## aqueous cleavage of the Sn-O bond of Sn(OH)3-OSn(OH)2CH3 (a cluster model of a tin-oxo resist) by H2O2 (keeping its O-O bond), 3 further explicit waters, etchant at 1 mol/L, a path on which the metal first binds the new group
PBE0-D3(BJ)/SMD//B3LYP-D4 results
remark: this method missed its lab check; in ωB97M-V/SMD it lies below a neighboring minimum, so is no barrier from that side; includes the metal's uptake of water; the metal may hold too few waters; forms with a further bridge, which can be much lower, were left out
Gibbs energy of the third transition state relative to the separated reactants (Sn-O breaks, 25 °C): 5.1 kJ/mol

## single Cu adatom on α-cristobalite SiO2(101) with 4.9 Si-CH3 per nm², unreacted with the surface
DFT-PBEsol results
remark: the same calculation in r2SCAN+rVV10 missed its lab check
binding energy against the free atom (positive if bound): 0.35 eV

## product complex for the gas-phase ligand-exchange reaction Ti(CH₃)Cl₃ + AlH₃ → TiH(CH₃)Cl₂ + AlH₂Cl, singlet
ωB97X-D3(BJ) results
Ti-Cl distance (bond that the reaction breaks): 3.95 Å
Ti-Cl Mayer bond order (bond that the reaction breaks): 0.03
Al-H distance (bond that the reaction breaks): 1.71 Å
Al-H Mayer bond order (bond that the reaction breaks): 0.46
Ti-H distance (bond that the reaction forms): 1.81 Å
Ti-H Mayer bond order (bond that the reaction forms): 0.47

## dissociation of gaseous Rh(CO)₃(NO) into Rh(CO)₂(NO) and CO
PBE0-D3(BJ)//ωB97X-D3(BJ) results
remark: not checked against measurements
bond dissociation energy at 0 K: 1.03 eV

## reaction 3 Rh(CH2CHCH2)(CO)2(g) + 4 SiH4(g) → Rh3Si4(s) + 3 CH3CHCH2(g) + 6 CO(g) + 13/2 H2(g)
r2SCAN+rVV10//rev-vdW-DF2 results
remark: this method missed its lab check, putting depositions too far uphill
electronic reaction energy: -3.80 eV
reaction free energy with each gas at 1 bar (200 °C): -9.04 eV
reaction free energy with each gas at 1 bar (300 °C): -10.08 eV
reaction free energy with each gas at 1 bar (400 °C): -11.11 eV

## amorphous In-Ga-Zn-O (In:Ga:Zn = 5:1:6), O atom (bonded to 2 In, 1 Ga and 1 Zn at 1.83 to 2.43 Å), defect-free, quenched sample 2
LAK on r2SCAN geometries results
remark: such values missed their lab check; a learned potential made the glass
quadrupole coupling C_Q of ¹⁷O: 3.31 MHz

## wurtzite zinc monoxide in P6₃mc, Sn_Zn–N_O pair, charge +1, atom: O with 1 Sn at 2.00 Å and 3 Zn at 2.03 to 2.08 Å, 2.0 Å from the defect
HSE06 ΔSCF on r2SCAN geometries results
remark: such values missed their lab check
core-level O 1s binding-energy shift (relative to the perfect crystal): 1.28 eV

## O vacancy near an interface of the HfO₂/SiO₂/Si(001) stack, 2.2 Å into the amorphous SiO2 from interface 1, the upper (001) face of Si against SiO2, at a site bonded to 2 Si
DFT-HSE06 results
remark: one site in one model
net spin moment (charge state +2): 0.00 μB
shortest distance across the vacancy, Si-Si (charge state +2): 4.00 Å

## transfer of one H atom from adsorbed cyclo[CH(SiH₂)CHCHCHCH] to the surface, giving cyclo[CH(SiH)CHCHCHCH]*, on the silicon-terminated (101̄2) facet of TaSi₂
RPBE//rev-vdW-DF2 results
activation barrier from the adsorbed reactant: 0.83 eV

## tetragonal (P42/nmc) Hf0.5Zr0.5O2 with Ti on 3.12% of the cation sites, stress-free, one quasi-random Zr16Hf15TiO64 cell
DFT-HSE06 results
remark: not checked against measurements
shortest edge of the pseudocubic cell: 5.062 Å
middle edge of the pseudocubic cell: 5.062 Å
longest edge of the pseudocubic cell: 5.196 Å

## rutile-type TiO₂ with 1 substitutional Mg on the Ti sublattice and 1 vacancy on the O sublattice per 16-formula-unit cell, lowest arrangement found, stress-free, space group Cm, the ideal rutile cell's axes a ≤ b, single domain at 0 K and fixed strain
r2SCAN+rVV10 with PBEsol's Born charges and ε∞ results
remark: this method missed its lab check; the cell is polar, so this may be a frozen ferroelectric's response; undoped rutile TiO2 comes out much too soft
lowest principal static permittivity: 122
middle principal static permittivity: 248
highest principal static permittivity: 365

## •Ga≡N3 defect near the interface of SiO₂ on polar-face GaN, 0.6 Å into the GaN from interface 1, the Ga face, (0001), of GaN against SiO2
DFT-r2SCAN results
remark: one site in one model; shallow levels aren't counted
stable charge with the Fermi level at the VBM of GaN: 1 e
stable charge with the Fermi level at the CBM of GaN: 0.00 e

## gaseous Al(HCOO)(CH3)Cl
ωB97X-D3(BJ) results
dipole moment: 2.91 D

## clean Au(111), ordered monolayer of the phosphonic acid C8H19O3P (R-PO(OH)2 → RPO3* + H2, R = octyl), 3.43 molecules per nm², 1 per cell
r2SCAN+rVV10 on rev-vdW-DF2 geometries results
remark: not checked against measurements; without the herringbone reconstruction
reaction energy per molecule (from the uncoated surface and the gas, negative if favourable): 0.60 eV
work function of the uncoated surface: 5.28 eV

## amorphous InGaZnO4 (cooled at 270 K/ps), O atom (bonded to 2 In and 1 Zn; to 2 In and 1 Ga without the defect; 2.59 Å from the defect) at an O vacancy holding one H (charge -1; as H on metal; the missing O was bonded to 2 In and 1 Ga; nearest metals Zn at 1.7 Å, In at 2.0 Å, In at 2.5 Å, Zn at 3.0 Å and Ga at 3.5 Å)
DFT-r2SCAN results
remark: not checked against measurements; a learned potential made the glass; it may ionize in a larger cell; metals trap two of the electrons, and in HSE06 such forms are almost never as stable as charge +1; without the cell's charged background, about 0.2 eV higher per unit of positive charge; with the core hole its sign may differ
initial-state O 1s binding-energy shift (relative to its element's mean in the defect-free film): -0.49 eV
initial-state O 1s binding-energy shift (relative to the same atom without the defect): -0.70 eV

## a free-standing (001) film of 6 cation layers cut from tetragonal (P42/nmc) ZrO2, indexed on a 3.6 × 3.6 × 5.2 Å cell, with 4 H2O taken up on each face per 26 Å² cell
one-shot HSE06 on r2SCAN+rVV10 orbitals and geometries results
remark: not checked against measurements; it may have no barrier to the lower form; some molecules are loosely bound and turn easily; sensitive to the arrangement of H; only metastable
change in ionisation energy from the bare film (from the bulk band edge, mean of both faces): -0.59 eV

## Mo(110), with half a layer of O in threefold hollows (2×1), N atom (in N2; bonded to N, and to Mo of the surface) of reacted N2O (split into N2 (on Mo) and O (on Mo)), coverage 0.89 per nm²
r2SCAN+rVV10 results
remark: other products may be lower
bond length N-N: 1.11 Å
bond length N-Mo (to the surface): 2.15 Å
height above the adsorbate-free surface's top heavy atom: 1.0 Å

## NH₂/NH-terminated β-Si₃N₄(0001) (6.0 NH₂ nm⁻², 6.0 NH nm⁻²), band of the antisymmetric N-H stretch of weakly hydrogen-bonded NH2 bonded to Si (one mode per cell) at the reacting site after the step N-H* + SiMe2(NMe2)2 → N-SiMe(NMe2)2* + CH4, 1.5 nm² cell
DFT-PBEsol results
remark: such values missed their lab check in r2SCAN+rVV10; the product may have lower forms
harmonic wavenumber: 3463 cm-1

## wurtzite AlN alloyed with Mg and Zr at 8.33% and 8.33% of the cation sites, respectively, (0001) film at +1% biaxial strain, one quasi-random Al40Mg4Zr4N48 cell
DFT (LDA) results
remark: the same calculation in r2SCAN+rVV10 missed its lab check
optical permittivity perpendicular to c: 4.92
optical permittivity along c: 5.20

## clean Ru(0001), reaction [C4H10O3P]H* + Hf(NMe2)4 → [C4H10O3P]Hf(NMe2)3* + HNMe2 (Hf(NMe2)4 = tetrakis(dimethylamido)hafnium) at a full inhibitor layer of butylphosphonic acid (bound by BuPO3H2 → PC4H10O3* + ½ H2; 5.7 per nm²), less one molecule per cell,, 1.57 nm² cell
rev-vdW-DF2//r2SCAN+rVV10 results
remark: not checked against measurements; a chelated product may be lower; a product has no bond to the surface, and might desorb; the reference layer relaxed to a lower form; the separated products may be too high
reaction energy (from the separated reactants to the separated products): -0.12 eV

## second intermediate in the aqueous cleavage of the Si-O bond of SiF2-O in the ring SiF2O(SiH2O)4 (a cluster model of SiO2) by acid hydrolysis with H3O⁺, 3 further explicit waters, etchant at 1 mol/L, associative path; at this point: adduct
B3LYP-D4/C-PCM results
Si-O distance (bond to the leaving group): 1.846 Å

## an isolated pair of neutral I and Bi atoms, lowest electronic state found, relative to the separate atoms
scalar-relativistic LDA results
remark: not checked against measurements; lacks spin-orbit coupling, which matters here
interaction energy (2 Å apart): 4.556 eV
interaction energy (2.2 Å apart): -0.150 eV
interaction energy (2.4 Å apart): -2.257 eV
interaction energy (2.6 Å apart): -3.026 eV

## SiClCH₃* → SiCH₃* + Cl* on Ir(111)
rev-vdW-DF2 results
remark: not checked against measurements
reaction energy (each species adsorbed separately): -0.24 eV

## YO⁺ + Br + 2e⁻ channel in electron ionization of gaseous YOBr
B2GP-PLYP-D3(BJ)//ωB97X-D3(BJ) results
remark: not checked against measurements
thermochemical threshold energy at 0 K: 10.25 eV

## amorphous Ru₅₀Ta₅₀ with one added Sn atom, relaxed from the largest voids, mean over sites
PBEsol on r2SCAN geometries results
remark: the same calculation in r2SCAN missed its lab check; a learned potential made the glass; other atoms move most in some hops; some hops end in hardly any well; single hops understate the barrier to diffusion
barrier of the easiest single hop: 1.68 eV

## rock-salt TiN(001) / bcc Mo(110) junction, listed from the bottom up, matched at 5:7 surface cells, strained by up to 2.6%, each crystal's close-packed rows turned from the last one's by 9°
PBEsol + Landauer transport results
remark: the same calculation in r2SCAN missed its lab check on sharp joins of pure metals; an idealized interface
specific resistance: 0.979 fΩ m²
mean electron reflection probability (incident from the lower TiN): 51.0 %
mean electron reflection probability (incident from the upper Mo): 56.1 %
Landauer conductance per area: 0.5473 ×10¹⁵ S/m²

## amorphous In-Ga-Zn-O (In:Ga:Zn = 2:1:3), Ga atom (with a share of the trapped electrons; neighbours O at 1.83, 1.89 and 1.95 Å; nearest metal In at 2.63 Å; 2.14 Å from the defect) at an O vacancy holding one H (charge -1; as H on metal; the missing O was bonded to 2 In, 1 Ga and 1 Zn; nearest metals In at 2.1 Å, Zn at 2.1 Å, Ga at 2.1 Å, In at 2.2 Å and Zn at 3.3 Å)
LAK ΔSCF on r2SCAN geometries results
remark: not checked against measurements; a learned potential made the glass; metals trap two of the electrons, and in HSE06 such forms are almost never as stable as charge +1; includes a lasting rearrangement of the glass; without the cell's charged background, about 0.2 eV higher per unit of positive charge
core-level Ga 2p binding-energy shift (relative to its element's mean in the defect-free film): -0.29 eV

## amorphous In-Ga-Zn oxide (In:Ga:Zn = 2:1:1), O atom (bonded to 2 In, 1 Ga and 1 Zn; 3.30 Å from the defect) at an O vacancy (charge 0; the missing O was bonded to 2 Ga and 1 Zn; nearest metals Zn at 1.5 Å, Ga at 1.6 Å, Ga at 2.3 Å, Ga at 2.5 Å and Ga at 3.4 Å)
DFT-r2SCAN results
remark: not checked against measurements; a learned potential made the glass; with the core hole its sign may differ
initial-state O 1s binding-energy shift (relative to its element's mean in the defect-free film): 0.22 eV
initial-state O 1s binding-energy shift (relative to the same atom without the defect): 0.10 eV

## La₃Tl₅ in Cmcm, r2SCAN structure, axes b < a < c
LAK + Boltzmann transport with a constant relaxation time results
remark: the same calculation in r2SCAN missed its lab check on Hall coefficients for a constant mean free path
ordinary weak-field Hall coefficient at 295 K (negative if electron-like) (field along a): -3.37 ×10⁻¹⁰ m³/C
ordinary weak-field Hall coefficient at 295 K (negative if electron-like) (field along b): -5.35 ×10⁻¹⁰ m³/C
ordinary weak-field Hall coefficient at 295 K (negative if electron-like) (field along c): -8.80 ×10⁻¹⁰ m³/C
ordinary weak-field Hall coefficient at 295 K (negative if electron-like) (averaged over directions): -5.84 ×10⁻¹⁰ m³/C

## the gas-phase reaction B(hmds)3 → B(hmds)2 + hmds, hmds: bis(trimethylsilyl)amido
PBE0-D3(BJ) results
remark: not checked against measurements
bond dissociation enthalpy at 298 K: 430.8 kJ/mol
reaction entropy at 298 K and 1 bar: 323 J/(mol K)

## isolated neutral K–Tc diatomic system, lowest electronic state found, head-on collision, by centre-of-mass energy
scalar-relativistic MP2 results
remark: not checked against measurements
distance of closest approach (at 3 eV): 1.915 Å
distance of closest approach (at 10 eV): 1.585 Å
distance of closest approach (at 30 eV): 1.326 Å
distance of closest approach (at 100 eV): 1.038 Å
distance of closest approach (at 300 eV): 0.806 Å
distance of closest approach (at 1000 eV): 0.568 Å

## electron-induced heterolytic cleavage PtI₄ → PtI₃⁺ + I⁻ with isomerization of the cation in the gas phase
CCSD(T)//ωB97X-D3(BJ) results
remark: not checked against measurements; a ground state's spin is unsure
thermochemical threshold energy at 0 K: 6.75 eV